Computed values

DFT (PBEsol) run on Cu2Ba2PAs (P-6m2, hexagonal), -1.5% biaxial strain in the (10-10) plane finished: volume = 22.9 Å³/atom
SOGGA run on Pd3Ir (Pm-3m, cubic), on the lattice of IrRh3 finished: shear modulus (Hill average) = 123.4 GPa, Young's modulus (Hill average) = 329.9 GPa, elastic constant C11 = 436.1 GPa, elastic constant C12 = 285.5 GPa, elastic constant C44 = 171.9 GPa, Poisson's ratio (Hill average) = 0.336
PBEsol+DMFT run on V5S4Se6 (P3m1, trigonal), -3.6% uniaxial strain along [1-100] finished: largest lasting moment of a d shell in the paramagnet = 0.461 μB, largest instantaneous moment of a d shell = 1.881 μB, mass enhancement of the quasiparticles = 1.431
HSE06 hybrid DFT run on Zn2Cd2MgO5 (C2, monoclinic) (remark: doubtful: it includes the strain energy of another functional's geometry) finished: energy relative to the I-4m2 order = -2.439 meV/atom
r2SCAN meta-GGA run on GaMn6Ge (P4/mmm, tetragonal), +1% biaxial strain in the (100) plane finished: lattice constant c = 7.485 Å, density = 7.277 g/cm³, mean distance to the nearest neighbour = 2.649 Å, shortest distance from Ge to its first shell of neighbours = 2.646 Å, longest distance from Ge to its first shell of neighbours = 2.682 Å, strain normal to the (100) plane = -0.945 %
DFT (PBEsol) run on CoTa7 (Pm-3, cubic) (remark: without LO-TO splitting) finished: highest zone-center phonon frequency = 244 cm-1
r2SCAN meta-GGA run on IrCr8 (I4/mmm, tetragonal), +3% uniaxial strain along [001] (remark: doubtful) finished: energy relative to the unstrained cell = 13.54 meV/atom
PET-MAD-S 1.6 (machine-learned potential) run on PtRhScLi (F-43m, cubic) finished: formation energy = -0.88 eV/atom